Calculated properties

PBEsol ΔSCF on r²SCAN+rVV10 geometries run on adsorbate-free Cu (111) facet, surface Cu atom (bonded to 9 Cu, and to C and Co of the adsorbate; 0.1 Å above the adsorbate-free surface's top heavy atom; one of 2 alike) beside the adsorbed product of the step CCTBA → CO* + C11H10Co2O5* (CCTBA dissociates at its Co-C bond), coverage 1.14 per nm² (remark: its lab check passed, but had no case like this; the product may have lower forms) finished: binding energy of the Cu 2p3/2 photoemission line (zero at the Fermi level, calibrated using one measured line) = 932.83 eV, EB(Cu 2p3/2) − EB(substrate Cu 2p3/2) = 0.02 eV